Calculated properties

According to PET-OMat-S (machine-learned potential), hexagonal MgLaZn (P-62m) has a lowest zone-centre optic mode frequency (negative when imaginary) of 64.22 cm^-1.